Computed values

At the PET-OMat-S (machine-learned potential) level, ordered InAs0.5Sb0.5 (Pmn21, orthorhombic) shows an atomic volume of 32.9 Å3/atom.
At the DFT-PBE level, BaO9SnSr2Ti2 (P3m1, trigonal) (+3% biaxial strain parallel to (11-20)) (remark: doubtful) shows a hole effective mass (harmonic mean over directions) of 1.290 m_0.